1. amorphous HfO2 on amorphous Al2O3, O atom (bonded to 3 Al at 1.74 to 1.88 Å; 2.5 Å from the defect's centre; 2.0 Å into the amorphous Al2O3 from the interface) at an O vacancy (charge +2; 0.1 Å into the amorphous Al2O3 from the interface) in a stack: r2SCAN ΔSCF on HSE06 geometries (remark: atoms' shifts narrowly missed their lab check; one small model of the interface; includes a wider rearrangement of the stack; atoms move off their sites; a lower structure may be missing) XPS binding-energy shift of O 1s from the same atom's defect-free value 0.45 eV
2. amorphous Ga-Zn-O with Ga:Zn = 2:1, O atom (neighbours Ga at 1.85 Å (which has 4 O), Ga at 1.86 Å (4 O), Zn at 1.99 Å (4 O)), quenched, defect-free, sample ID 8: HSE06 ΔSCF on r2SCAN geometries (remark: not checked against measurements; a learned potential made the glass) O 1s chemical shift in binding energy, referenced to the average of all O sites in the defect-free film 0.10 eV
3. TaN(001)/a-SiO₂/TaN(001) stack with 4.0 extra O atoms per nm², O atom (bonded to 1 Si at 1.66 Å and 1 Ta at 1.92 Å with an angle of 141°; 2.7 Å from the defect's centre; 2.2 Å into the amorphous SiO2 from the electrode's outer plane) at interstitial N (2.0 Å into the amorphous SiO2 from the electrode's outer plane) in a stack: PBEsol ΔSCF on r2SCAN geometries (remark: atoms' shifts narrowly missed their lab check; one small model of the interface; atoms move off their sites; the shift's zero is unsure by a few tenths of an eV) O 1s core-level shift relative to the mean binding energy 3 to 5.5 Å from the metal in defect-free amorphous SiO₂ -1.79 eV, O 1s initial-state BE shift relative to the average for atoms between 3 and 5.5 Å from the metal in pristine amorphous SiO₂ -0.19 eV, core-hole screening contribution to the O 1s binding energy shift, referenced to the average over sites 3–5.5 Å from the metal in defect-free a-SiO₂ -1.60 eV
4. As-terminated In₀.₅Ga₀.₅As(001) capped with Al₂O₃, O atom (bonded to 3 Al at 1.84 to 1.89 Å; 2.5 Å from the defect's centre; 3.4 Å into the amorphous Al2O3 from the interface) at an O vacancy (charge 0; 1.0 Å into the amorphous Al2O3 from the interface) in a stack: r2SCAN ΔSCF on HSE06 geometries (remark: atoms' shifts narrowly missed their lab check; one small model of the interface; the alloy is an ordered stand-in; includes a wider rearrangement of the stack) O 1s chemical shift from the average binding energy in the bulk-like region of the amorphous Al₂O₃ in the absence of the defect 0.29 eV
5. HfZrO₄ (hafnium zirconate) in Pc, No. 7, Sc_Hf–Sc_Hf complex, polar orthorhombic phase, Hf and Zr in alternate (001) planes, charge 0, atom: O with 1 O at 1.49 Å, 2 Sc at 2.19 to 2.26 Å and 1 Zr at 2.36 Å, 2.2 Å from the defect: HSE06 ΔSCF on r2SCAN geometries (remark: such values missed their lab check) O 1s binding energy shift with respect to the corresponding site in the pristine bulk 2.70 eV, O 1s XPS chemical shift vs. the mean of all oxygen sites in the defect-free crystal 2.46 eV
6. OH-terminated β-Ga₂O₃(010) with 5.8 terminal and 5.8 bridging hydroxyls per nm², O atom (bonded to H and C, and to Ga of the surface; donating 2 H bonds to O) of intact adsorbed MeOH, coverage = 0.73/nm2: HSE06 ΔSCF on r2SCAN+rVV10 geometries (remark: not checked against measurements) shift in oxygen 1s binding energy from that of oxygen bonded to hydrogen and carbon in methanol vapour -0.38 eV
7. uncovered (110) face of tantalum, O atom (bonded to 3 Ta of the surface) of reacted OH (split into O (on Ta) and H (on Ta)), coverage = 0.81/nm2: RPBE ΔSCF on r2SCAN+rVV10 geometries (remark: not checked against measurements; other products may be lower) XPS chemical shift of O 1s vs. O bonded to 2 H in H₂O(g) (adsorbate-free surface work function added) -4.68 eV
8. a-HfO₂ on monolayer WSe₂, O atom (bonded to 1 H at 0.96 Å and 2 Hf at 2.07 to 2.19 Å; 2.6 Å from the defect's centre; 1.6 Å into the amorphous HfO2 from the interface) at interstitial H (charge -1; 1.2 Å into the amorphous HfO2 from the interface) in a stack: r2SCAN ΔSCF on HSE06+D3(BJ) geometries (remark: atoms' shifts narrowly missed their lab check; one small model of the interface) XPS binding-energy shift of O 1s from the same atom's defect-free value -0.52 eV
9. HfO₂-on-silicon system with (001) substrate orientation, O atom (bonded to 1 Si at 1.63 Å and 1 Hf at 2.08 Å with an angle of 131°; 2.0 Å from the defect's centre; 0.9 Å into the amorphous HfO2 from the interface) at a Si vacancy (charge 0; 0.4 Å into the Si from the interface) in a stack: r2SCAN ΔSCF on HSE06 geometries (remark: atoms' shifts narrowly missed their lab check; one small model of the interface) O 1s chemical shift from the average binding energy in the bulk-like region of the amorphous HfO₂ in the absence of the defect -0.22 eV
10. baddeleyite-type hafnium dioxide, Mg_Hf–Y_Hf complex, charge -1, atom: O with 1 O at 1.50 Å, 1 Mg at 2.08 Å, 1 Hf at 2.21 Å and 1 Y at 2.85 Å, 2.1 Å from the defect: PBEsol ΔSCF on r2SCAN geometries (remark: such values missed their lab check; less sure, as charge may have moved towards the hole) O 1s binding energy shift with respect to the corresponding site in the pristine bulk 1.84 eV, O 1s XPS chemical shift vs. the mean of all oxygen sites in the defect-free crystal 1.61 eV
11. amorphous In-Zn-O with In:Zn = 1:1, O atom (of a hydroxyl; neighbours Zn at 2.03 Å (which has 4 O), In at 2.22 Å (6 O), In at 2.41 Å (5 O); H at 0.980 Å; 0.98 Å from the defect) at interstitial H (charge +1; as a hydroxyl; nearest metals In at 2.4 Å, Zn at 2.4 Å, In at 2.7 Å, Zn at 2.7 Å and In at 2.7 Å): LAK ΔSCF on r2SCAN geometries (remark: a learned potential made the glass; without the cell's charged background, about 0.2 eV higher per unit of positive charge) O 1s chemical shift in binding energy, referenced to the average of all O sites in the defect-free film 1.76 eV
12. amorphous oxide with a metal composition of In:Ga:Zn = 1:3:6, O atom (neighbours Ga at 1.87 Å (which has 5 O), Zn at 1.87 Å (4 O), Zn at 2.00 Å (5 O); 3.89 Å from the defect) at an O vacancy holding one H (charge -1; as H on metal; the missing O was bonded to 1 In, 1 Ga and 2 Zn; nearest metals Zn at 1.5 Å, Ga at 1.7 Å, Zn at 2.0 Å, In at 2.6 Å and Ga at 3.5 Å): r2SCAN ΔSCF (remark: not checked against measurements; a learned potential made the glass; metals trap two of the electrons, and in HSE06 such forms are almost never as stable as charge +1; without the cell's charged background, about 0.2 eV higher per unit of positive charge) O 1s chemical shift in binding energy, referenced to the average of all O sites in the defect-free film -0.36 eV